Simulation summary

GGA-PBEsol run on Au2La2Ni3Pd2 (#42) finished: density of states within about 0.4 eV of the Fermi energy = 0.630 states/eV per atom
LDA run on ZrNi2Ge3 (I4/mmm), Bi substituting for Ge (5-fold site), 1 in 12 finished: density of states within about 0.4 eV of the Fermi energy = 0.442 states/eV per atom
GGA-PBEsol run on CHf3N5Zr3 (#25), neutral interstitial oxygen atom (O_i), 24-atom cell finished: density of states within about 0.4 eV of the Fermi energy = 0.245 states/eV per atom
r2SCAN+SOC run on NiSi (#59), antimony-on-silicon substitution (SbSi), 1 in 16 finished: density of states within about 0.4 eV of the Fermi energy = 0.327 states/eV per atom
HSE run on CaFeMnSi2 (#119), germanium-on-silicon substitution (GeSi), 10% Ge finished: density of states within about 0.4 eV of the Fermi energy = 0.340 states/eV per atom, spin polarization near the Fermi level = -18.47 %, total spin moment m_s of the cell = 34.97 μB, largest single-site spin moment (m_max) = 4.054 μB
r²SCAN run on Ag5Au (#189) finished: density of states within about 0.4 eV of the Fermi energy = 0.267 states/eV per atom
HSE run on HfTiInN (P-3m1), neutral Hf-on-Ti antisite, 32-atom cell finished: density of states within about 0.4 eV of the Fermi energy = 0.333 states/eV per atom
GGA-PBEsol run on Ag3Cu (#129), zinc-on-silver substitution (ZnAg) (site 3 of 3), 1 in 24 finished: density of states within about 0.4 eV of the Fermi energy = 0.291 states/eV per atom